According to SevenNet-0 (machine-learned potential), GdNiPd3In [R3m] (remark: doubtful: the cell and its end members may not have kept one structure) has a ΔE$_{mix}$ vs. F-43m GdNi$_4$In and F-43m GdPd$_4$In of 1.862 meV/atom.